With SevenNet-0+D3(BJ) (machine-learned potential), we obtain for orthorhombic KNaO [Cmmm] a ΔH_mix relative to K2O (P42/mnm) and Na2O (P42/mnm) of 14.85 meV per atom.